First-principles data

We ran r2SCAN+D3(BJ) on a Te_i (q = 0) center in HfZrTa2Te8 (P-3m1, No. 164) (36 atoms per supercell, pure elements as reference) (remark: doubtful: the cells may differ in a second way, such as a distortion that only some of them made, so their differences needn't come from the stated change) and found that its energy of formation is 1.71 eV.
When an In_Ti (q = 0) center (14-fold site) in Ti5InGa2 (I4/mcm, No. 140) (32 atoms per supercell, pure elements as reference) is calculated with MACE-MPA-0 (machine-learned potential), the energy of formation is 0.49 eV.
When a Zn_Zr (q = 0) center in Zr2Zn3 (P4/mbm, No. 127) (Zr-rich environment, 30 atoms per supercell) is calculated with LDA (remark: doubtful: it includes the strain energy of another functional's geometry), the energy of formation is 2.48 eV.
When a v_Ge (q = 0) center (site 3 of 3) in SnGe5Te6 (Pm, No. 6) (24 atoms per supercell, pure elements as reference) is calculated with HSE06 (remark: doubtful: it includes the strain energy of another functional's geometry), the energy of formation is 0.62 eV.